ZrBa₂O₂Se₂ (#139) by HSE => heat of formation -2.7 eV per atom
NiRhAl4 (P3m1) by PET-OMat-S (machine-learned potential) (remark: without LO-TO splitting) => highest optical phonon frequency at Γ 367 cm⁻¹
Sr12Si3GeO4 (Pm), +3% uniaxial strain along [001] by r²SCAN => volume per atom 26 Å^3/atom
UFeAs2 (P4/nmm), +1% uniaxial strain along [100] by DFT-LDA => total magnetic moment per atom 0.0 μ_B/atom
C6Cl2N2S4 (P21/c), at 2 GPa by r2SCAN+D3(BJ) => distance from Cl to its farthest first-shell neighbor 1.708 Å, relative volume change -9.876 %
TcCsF₆ (#166), +3% (0001) biaxial strain, out-of-plane dimension fixed by r²SCAN => computed band-gap energy 0.0 eV
B₄BiAsSb₂ (#38), biaxial ε∥ = -0.8%, (001) plane by B3PW91 => computed minimum direct band gap 1.659 eV, median of the energy distribution of optical transitions 5.986 eV
SrO (#221) by HSE => computed band-gap energy 4.3 eV [experimental value: SrO (Fm-3m): band gap = 6.0 eV]
GeSi₁₃ (#8), uniaxial strain ε = +1.6% along [010] by GGA-PBEsol => harmonic mean of the directional hole effective masses 0.217 m_0, total energy per atom referenced to zero strain 2.446 meV/atom, uniaxial stress (+ tensile, − compressive) 2.408 GPa
Al₄SnRhSc (#123), biaxial ε∥ = -1%, (100) plane by GGA-PBEsol => volume per atom 17 Å^3/atom
Mo₂Ta₃CN₄ (#156) by GGA-PBEsol (remark: without LO-TO splitting) => highest optical phonon frequency at Γ 707 cm⁻¹
Cr₂AgScO₈ (#119), external pressure of 12 GPa by mBJ => effective mass of electrons 1.71 m_0
HgKNO₃Cl₂ (#194) by SevenNet-l3i5 (machine-learned potential) => volume per atom 21 Å^3/atom
RuZr₂Si₃ (#194) by HSE (remark: without LO-TO splitting) => highest optical phonon frequency at Γ 431 cm⁻¹
Al₂Zr (#180) by GGA-PBEsol (remark: doubtful: the cell is unstable against strain in DFT) => elastic tensor component C11 10.15 GPa, elastic tensor component C12 148.5 GPa, elastic tensor component C13 67.99 GPa, elastic tensor component C33 200.1 GPa, elastic tensor component C44 -115.2 GPa
AlPtBa₂ (#160) by r²SCAN => volume per atom 39 Å^3/atom
Cu6CoNi (P-6m2) by SCAN => total magnetic moment per atom 0.3 μ_B/atom
Cr₂Cu₂Sr₂TeS₅ (#6) by SCAN+rVV10 => largest single-site spin moment (m_max) 3.055 μB
WCoGe (Pnma) by MACE-MPA-0 (machine-learned potential) => arithmetic mean of the Voigt and Reuss shear moduli 72.38 GPa, Young's modulus (Voigt–Reuss–Hill average) 197.2 GPa, isotropic Poisson ratio (VRH) 0.362, longitudinal sound velocity vl (polycrystalline) 5.048 km/s, vt (polycrystal) 2.346 km/s, θD^el 332.2 K
Cr2FeGa (F-43m) by BLYP (remark: doubtful) => DOS within ~0.2 eV of EF 0.875 states/eV per atom, mean Fermi speed 1.760 10⁵ m/s, spin polarisation in the vicinity of the Fermi level -89.24 %, largest single-site spin moment (m_max) 1.343 μB
Pb₅CoGd (#123), biaxial ε∥ = -1%, (001) plane by GGA-PBEsol => out-of-plane strain normal to (001) 0.994 %
FeSr₂BaO₅ (#71), without spin polarization by WC => DOS within ~0.2 eV of EF 0.750 states/eV per atom
Fe₃Ir₄V (#139) by PET-OMat-S (machine-learned potential) (remark: not the ground state; doubtful: it relaxed to a cell whose proportions differ from the given one's by over 8%) => frequency of the lowest Γ-point optical mode (negative values denote imaginary frequencies) 87.84 cm⁻¹
CsBrI₆ (#166) by GGA-PBEsol => E_onset (α = 10 μm⁻¹) 1.365 eV, refractive index n (λ = 589 nm) 3.743, refractive index n (λ = 193 nm) 2.240, Im(ñ) at 193 nm 0.947